Computed values

At the r2SCAN with semicore states level, an In atom (bonded to 5 O at 2.04 to 2.16 Å) in non-crystalline In–Ga–Zn oxide with [In]:[Ga]:[Zn] = 5:1:3 (defect-free, quenched sample 2) (remark: such values missed their lab check, which had only other elements; a learned potential made the glass) shows a ¹¹⁵In C_Q of 147 MHz.

At the LAK on r2SCAN geometries level, an In atom (bonded to 5 O; to 6 O without the defect; 2.13 Å from the defect) at an O vacancy holding one H (charge -1; as H on metal; the missing O was bonded to 1 In, 1 Ga and 2 Zn; nearest metals In at 1.4 Å, In at 2.1 Å, In at 2.1 Å, Zn at 3.0 Å and Ga at 3.4 Å) in non-crystalline In–Ga–Zn oxide with [In]:[Ga]:[Zn] = 4:2:3 (remark: such values missed their lab check, which had only other elements; a learned potential made the glass; metals trap two of the electrons, and in HSE06 such forms are almost never as stable as charge +1; the sign means little, as η is near 1) shows a ¹¹⁵In C_Q of 245 MHz.

According to r2SCAN with semicore states, an In atom (bonded to 5 O at 2.04 to 2.20 Å) (the lower in coupling of 2 such) in non-crystalline In–Ga–Zn oxide with [In]:[Ga]:[Zn] = 1:1:2 (defect-free, quenched sample 5) (remark: such values missed their lab check, which had only other elements; a learned potential made the glass) has a ¹¹⁵In C_Q of -248 MHz.

At the r2SCAN meta-GGA level, an In atom (bonded to 6 O; 3.82 Å from the defect) at an O vacancy (charge 0; the missing O was bonded to 2 In and 1 Zn; nearest metals In at 1.6 Å, In at 1.7 Å, Zn at 2.2 Å, Ga at 3.2 Å and Zn at 3.3 Å) in amorphous InGaZnO4 of low density (5.24 g/cm³) (remark: such values missed their lab check, which had only other elements; a learned potential made the glass) shows a ¹¹⁵In C_Q of 89 MHz and a η (EFG) of 0.73.

At the LAK on r2SCAN geometries level, an In atom (bonded to 5 O; 3.58 Å from the defect) at an O vacancy holding two H (charge 0; as two H on metals; the missing O was bonded to 2 In, 1 Ga and 1 Zn; nearest metals Zn at 1.9 Å, Ga at 2.1 Å, In at 2.5 Å, In at 3.1 Å and In at 3.6 Å) in non-crystalline In–Ga–Zn oxide with [In]:[Ga]:[Zn] = 3:2:1 (remark: such values missed their lab check, which had only other elements; a learned potential made the glass) shows a ¹¹⁵In C_Q of 190 MHz.

According to HSE06 on r2SCAN geometries, an In atom (bonded to 5 O; 3.24 Å from the defect) at an O vacancy (charge +2; the missing O was bonded to 3 In and 1 Zn; nearest metals In at 2.4 Å, In at 2.4 Å, In at 2.4 Å, Zn at 2.9 Å and In at 3.2 Å) in non-crystalline In–Ga–Zn oxide with [In]:[Ga]:[Zn] = 3:1:2 (remark: such values missed their lab check, which had only other elements; a learned potential made the glass) has a ¹¹⁵In C_Q of -176 MHz.

At the LAK on r2SCAN geometries level, an In atom (bonded to 5 O; 3.54 Å from the defect) at an O vacancy (charge +2; the missing O was bonded to 2 In and 2 Zn; nearest metals In at 2.2 Å, In at 2.3 Å, Zn at 2.4 Å, Zn at 2.8 Å and Zn at 3.0 Å) in amorphous In-Ga-Zn oxide (In:Ga:Zn = 3:1:1) (remark: such values missed their lab check, which had only other elements; a learned potential made the glass) shows a ¹¹⁵In C_Q of -118 MHz.

At the LAK on r2SCAN geometries level, an In atom (bonded to 5 O; 3.75 Å from the defect) at an O vacancy holding one H (charge -1; as H on metal; the missing O was bonded to 1 In, 2 Ga and 1 Zn; nearest metals Ga at 1.3 Å, In at 1.7 Å, Zn at 2.7 Å, Ga at 3.1 Å and Zn at 3.3 Å) in non-crystalline In–Ga–Zn oxide with [In]:[Ga]:[Zn] = 2:1:3 (remark: such values missed their lab check, which had only other elements; a learned potential made the glass; metals trap two of the electrons, and in HSE06 such forms are almost never as stable as charge +1) shows a ¹¹⁵In C_Q of -166 MHz.